Simulation summary

Formula; System; Functional; Remark; Result
bare Mo(110) substrate; ordered monolayer of the phosphonic acid C10H6F17O3P (R-PO(OH)2 → RPO3* + H2, R = 1H,1H,2H,2H-perfluorodecyl); BEEF-vdW on rev-vdW-DF2 geometries; this kind of calculation missed its lab check; surface coverage that minimizes the energy per molecule (out of 2.38, 2.86 and 3.58) 3.58 molecules/nm²
bare W(110) substrate; ordered monolayer of the alkyne C8H6 (R-C≡CH → RCC* + ½ H2, R = phenyl); BEEF-vdW on rev-vdW-DF2 geometries; this kind of calculation missed its lab check; surface coverage that minimizes the energy per molecule (out of 3.54, 4.04 and 4.72) 3.54 molecules/nm²
bare (-111)-oriented monoclinic ZrO2 surface; ordered monolayer of the alcohol C12H26O (R-OH → RO* + H*, R = dodecyl, H* on a surface anion); BEEF-vdW on rev-vdW-DF2 geometries; "this kind of calculation missed its lab check; at one density or more, protons moved, so the layer isn't quite the equation's product"; coverage Γ with the lowest energy per adsorbed molecule (2.25 or 4.51) 2.25 molecules/nm²
bare Cu(100); ordered monolayer of the phosphonic acid C10H6F17O3P (R-PO(OH)2 → RPO3H* + ½ H2, R = 1H,1H,2H,2H-perfluorodecyl); BEEF-vdW on rev-vdW-DF2 geometries; this kind of calculation missed its lab check; surface coverage that minimizes the energy per molecule (out of 2.25, 2.63 and 3.16) 2.63 molecules/nm²
bare Co(0001) substrate; ordered monolayer of the carboxylic acid C13H26O2 (R-COOH → RCOO* + ½ H2, R = dodecyl); BEEF-vdW on rev-vdW-DF2 geometries; this kind of calculation missed its lab check; surface coverage that minimizes the energy per molecule (out of 3.81, 4.76 and 5.44) 3.81 molecules/nm²
bare Ru(0001) substrate; ordered monolayer of the alkyne C20H38 (R-C≡CH → RCC* + ½ H2, R = octadecyl); BEEF-vdW on rev-vdW-DF2 geometries; this kind of calculation missed its lab check; surface coverage that minimizes the energy per molecule (out of 3.97, 4.54 and 5.29) 5.29 molecules/nm²
bare monoclinic HfO2(001); ordered monolayer of the phosphonic acid C12H11O3P (R-PO(OH)2 → RPO3H* + H*, R = biphenyl-4-yl, H* on a surface anion); optB88-vdW on rev-vdW-DF2 geometries; "this kind of calculation missed its lab check; at one density or more, includes a rearrangement of the surface; at one density or more, protons moved, so the layer isn't quite the equation's product"; coverage Γ with the lowest energy per adsorbed molecule (2.53 or 3.79) 2.53 molecules/nm²
pristine anatase TiO2(101); ordered monolayer of the thiol C6H6S (R-SH → RS* + H*, R = phenyl, H* on a surface anion); rev-vdW-DF2; "this kind of calculation missed its lab check; at one density or more, protons moved, so the layer isn't quite the equation's product"; surface coverage that minimizes the energy per molecule (out of 2.58, 3.45 and 5.17) 2.58 molecules/nm²
clean Cu2O(111); ordered monolayer of the phosphonic acid C6H2F5O3P (R-PO(OH)2 → RPO3H* + H*, R = pentafluorophenyl, H* on a surface anion); rev-vdW-DF2; "this kind of calculation missed its lab check; a non-stoichiometric surface may be more stable; at one density or more, includes a rearrangement of the surface; at one density or more, a proton has passed between the heads, so the equation gives their average form"; coverage Γ with the lowest energy per adsorbed molecule (2.15 or 3.23) 3.23 molecules/nm²
bare TiN(100); ordered monolayer of the phosphonic acid C4H11O3P (R-PO(OH)2 → RPO3* + H2, R = butyl); rev-vdW-DF2; this kind of calculation missed its lab check; surface coverage that minimizes the energy per molecule (out of 3.2, 3.74 and 4.48) 3.20 molecules/nm²
bare α-Al2O3(0001); ordered monolayer of the sulfonic acid C10H5F17O3S (R-SO3H → RSO3* + H*, R = 1H,1H,2H,2H-perfluorodecyl, H* on a surface anion); r2SCAN+rVV10 on rev-vdW-DF2 geometries; "this kind of calculation missed its lab check; at one density or more, a surface atom has sunk, which raises the work function, and another form may be as low"; surface coverage that minimizes the energy per molecule (out of 2.04, 2.56 and 3.41) 2.04 molecules/nm²
silanol-terminated alpha-quartz SiO2(0001) (9.7 OH nm⁻², all geminal); ordered monolayer of the aminosilane C14H16F17NSi (O-H* + R-SiMe2(NMe2) → O-SiMe2R* + HNMe2, R = 1H,1H,2H,2H-perfluorodecyl); BEEF-vdW on rev-vdW-DF2 geometries; this kind of calculation missed its lab check; surface coverage that minimizes the energy per molecule (out of 1.95, 2.44 and 3.25) 1.95 molecules/nm²
bare Ta(110) substrate; ordered monolayer of the thiol C6H6S (R-SH → RS* + ½ H2, R = phenyl); rev-vdW-DF2; "this kind of calculation missed its lab check; at one density or more, a packing with broken molecules is lower, so the layer may not last"; surface coverage that minimizes the energy per molecule (out of 3.72, 4.35 and 5.21) 3.72 molecules/nm²
bare monoclinic WO3(001); ordered monolayer of the sulfonic acid C12H26O3S (R-SO3H → RSO3* + H*, R = dodecyl, H* on a surface anion); BEEF-vdW on rev-vdW-DF2 geometries; "this kind of calculation missed its lab check; at one density or more, protons moved, so the layer isn't quite the equation's product"; coverage Γ with the lowest energy per adsorbed molecule (1.84 or 3.69) 1.84 molecules/nm²
bare wurtzite ZnO(10-10); ordered monolayer of the phosphonic acid C4H11O3P (R-PO(OH)2 → RPO3H* + H*, R = butyl, H* on a surface anion); rev-vdW-DF2; "this kind of calculation missed its lab check; at one density or more, a proton has passed between the heads, so the equation gives their average form; at one density or more, protons moved, so the layer isn't quite the equation's product"; surface coverage that minimizes the energy per molecule (out of 2.39, 2.98 and 3.98) 2.39 molecules/nm²